formula  symmetry  method  static permittivity  experiment
CaTe2O5  P21/c  r2SCANh  12.2  CaTe2O5 (phase not stated): static permittivity = 19.3 (ceramic, at 10 GHz)